Calculated properties

We ran HSE06 on r2SCAN+rVV10 geometries on 2D SnSe (monolayer, SnS prototype) (at -2% strain along the armchair axis with the other axis held, in a form with no polar shift, on the polar form's lattice) (remark: not checked against measurements) and found that its E_tot w.r.t. the polar form is 36.00 meV per 4-atom cell. When SnS-type monolayer SnS (at -2% strain along the armchair axis with the other axis held, in a form with no polar shift, on the polar form's lattice) is calculated with LDA (remark: not checked against measurements; it has no polar well), the E_tot w.r.t. the polar form is 0.00 meV per 4-atom cell. When 2D SnTe (monolayer, SnS prototype) (at +1% biaxial strain, in a form with the polar displacement turned along the zigzag axis, on the polar form's lattice) is calculated with r²SCAN (remark: not checked against measurements), the E_tot w.r.t. the polar form is 40.67 meV per 4-atom cell. We ran PBEsol on 2D GeS (monolayer, SnS prototype) (at -2% strain along the armchair axis with the other axis held, in a form with no polar shift, on the polar form's lattice) (remark: not checked against measurements) and found that its E_tot w.r.t. the polar form is 59.90 meV per 4-atom cell. When 2D GeSe (monolayer, SnS prototype) (at -2% strain along the armchair axis with the other axis held, in a form with the polar displacement turned along the zigzag axis, on the polar form's lattice) is calculated with r²SCAN (remark: not checked against measurements; the gap closes away from the polar form, so it's sensitive to the k-mesh), the E_tot w.r.t. the polar form is 602.26 meV per 4-atom cell.